Sc3Ir2Zn(1 1 0) surface [P4/mmm], 4.5 Å thick layer by HSE06 (remark: doubtful: it includes the strain energy of another functional's geometry) -> surface energy 1.56 J/m²
Pt4Cu3Sn(1 0 0) surface [I4/mmm], 10.0 Å thick layer by BEEF-vdW (remark: doubtful: it includes the strain energy of another functional's geometry) -> surface energy 1.49 J/m²
CuHgSI(0 1 0) surface [Pna2_1], 8.3 Å thick layer by PET-MAD-S 1.6 (machine-learned potential) (remark: doubtful: the cell's symmetry or starting geometry may have kept it from a lower structure) -> surface energy 0.27 J/m²
Co2PtNiAl2 [P4mm], (110) surface, 7.9 Å film by MACE-MPA-0 (machine-learned potential) -> surface energy 1.86 J/m²
BaSr2Sc2O6(1 0 1) surface [I4/mmm], 12.0 Å thick layer by SCAN+rVV10 (remark: doubtful: it includes the strain energy of another functional's geometry) -> surface energy 0.88 J/m²
In2F3(0 1 0) surface [C2/m], 8.6 Å thick layer by r2SCAN -> surface energy 0.31 J/m²
Li6UO6(10-11) surface [R-3m], 15.5 Å thick layer by r2SCAN+D4 -> surface energy 0.59 J/m²
V4SnC2Se(11-20) surface [P-6m2], 4.6 Å thick layer by r2SCAN -> surface energy 1.83 J/m²